Simulation summary

Calculations on substitutional Y on the Ga site in wurtzite GaN (charge 0, atom: N with 4 Ga at 1.98 to 1.99 Å and 1 Y at 3.09 Å, 3.1 Å from the defect) with r2SCAN meta-GGA yield a net Bader charge on N in the ground state of -1.63 e and a Bader charge difference Δq of N (defective minus pristine crystal) of -0.02 e.
Calculations on the gas-phase reaction Pt(CH3)2(CO)2 → Pt(CO)2 + C2H6 with r2SCAN+rVV10//PBE0-D3(BJ) (remark: the same calculation in ωB97M-V missed its lab check on main-group barriers) yield an Eyring activation enthalpy at 298 K (single step) of 184.1 kJ mol⁻¹.
Calculations on the second intermediate in the aqueous cleavage of the Si-Ge bond of SiH(GeH3)F-GeH3 (a cluster model of SiGe) by HF2⁻ (3 further explicit waters, etchant at 1 mol/L, associative path; at this point: with the bond broken and a new group on the center) with ωB97M-V/SMD//B3LYP-D4 yield an IAO atomic charge at the Si centre of 1.34 e and a net atomic charge of the leaving Ge from IAO population analysis of -0.37 e.
With LAK on r2SCAN geometries, we obtain for a Ga atom (bonded to 4 O; 3.13 Å from the defect) at interstitial H (charge +1; as a hydroxyl; nearest metals Ga at 2.4 Å, In at 2.6 Å, In at 2.8 Å, Zn at 2.9 Å and Ga at 3.1 Å) in a-InGaZnO4 (cooling rate 270 K/ps) (remark: such values missed their lab check; a learned potential made the glass) a nuclear quadrupole coupling constant C_Q of ⁷¹Ga of 28.9 MHz.